Compound  Symmetry  Case  Functional  Result
Sm3Au3Bi4  I-43d  samarium on the gold site  r2SCAN+rVV10 with HSE06 band edges  spectral width of the emission at T = 300 K (e⁻ capture, initial q = +2) 0.17 eV
GaAs  -  (N_As–Se_As) defect complex  r2SCAN  lowest energy found at a separation of 5.67 Å relative to the nearest-neighbor pair (charge state +1) -0.01 eV